First-principles data

MgGa4Sn in P-1 by r²SCAN => average volume of magnesium atoms by Bader partitioning 7.2 Å³, average volume of gallium atoms by Bader partitioning 22.7 Å³, average volume of tin atoms by Bader partitioning 28.6 Å³